First-principles data

At the DFT (LDA) level, NbTaLiNaO6 (space group R3) (remark: doubtful: the cell and its end members may not have kept one structure) shows a formation energy referenced to the R3 phases of NaLiNb2O6 and NaLiTa2O6 of 1.516 meV/atom.